{"formula": "Ru(10-15): CCCC* → 2 C2*", "xc": "rev-vdW-DF2", "C-C distance in the transition state (breaking bond) [Å]": 1.90, "magnitude of the transition state's imaginary frequency (rigid slab) [cm-1]": 574, "net Bader charge on the adsorbate in the transition state [e]": -1.60, "zero-point correction to the forward barrier [eV]": -0.06}
{"formula": "carbon-depositing step CC(O)CHC(C)O* → CC(O)CHCO* + C* on the (211) face of rhodium", "xc": "rev-vdW-DF2", "remark": "a much lower path may exist", "C-C distance in the transition state (breaking bond) [Å]": 1.93, "magnitude of the transition state's imaginary frequency (rigid slab) [cm-1]": 312, "net Bader charge on the adsorbate in the transition state [e]": -1.03, "zero-point correction to the forward barrier [eV]": -0.09}
{"formula": "carbon-depositing step CCHCHCCHO* → CHCHCCHO* + C* on the (111) face of iridium", "xc": "rev-vdW-DF2", "C-C distance in the transition state (breaking bond) [Å]": 2.26, "magnitude of the transition state's imaginary frequency (rigid slab) [cm-1]": 180, "net Bader charge on the adsorbate in the transition state [e]": -0.85, "zero-point correction to the forward barrier [eV]": -0.04}
{"formula": "isomerization of the cyclic adsorbate cyclo[C(C)CCHCHCHCH]* to ring-opened CCHCHCHCHCC* on Mo(110)", "xc": "rev-vdW-DF2", "C-C distance in the transition state (breaking bond) [Å]": 1.89, "magnitude of the transition state's imaginary frequency (rigid slab) [cm-1]": 320, "net Bader charge on the adsorbate in the transition state [e]": -2.12, "zero-point correction to the forward barrier [eV]": -0.07}